At the r2SCAN level, one F atom captured by the Ru monovacancy in RuO2 (P4_2/mnm, #136) (F in a Ru vacancy surrounded by 2 Ru and 2 O, O host atoms displaced from ideal sites, vacancy creation included, F supplied by HF decomposition to H2, removed Ru to pure Ru) (remark: not checked against measurements; run without spin, though r2SCAN would give the crystal moments) shows an E_sol (no ZPE) of 6.22 eV and a solution energy E_sol including zero-point energy of 6.17 eV.
At the RPBE on r2SCAN geometries level, Re incorporated on the W sublattice (Re_W) in WSi2 (I4/mmm, #139) (remark: not checked against measurements; may not be converged with the cell's size) shows a heat of solution of rhenium (references: bulk Re and bulk W) of 0.10 eV.